Simulation summary

DFT (r2SCAN) gives monoclinic MgO<sub>16</sub>W<sub>4</sub>Zn<sub>3</sub> in P2 an electron effective mass along the b axis of 1.2 m_e, an effective electron mass at 10° to the a* axis of 1.7 m_e and an electron effective mass along a direction 10° from [001] of 3.2 m_e.